Calculations on PbCdO3·H2O [Amm2] with r2SCAN meta-GGA yield a net spin moment of 0.00 μ_B/atom.

Calculations on CeGeAsO$_6$ [P312, #149] with HSE06 hybrid DFT (remark: the magnetic order is undecided) yield a net spin moment of 0.11 μ_B/atom.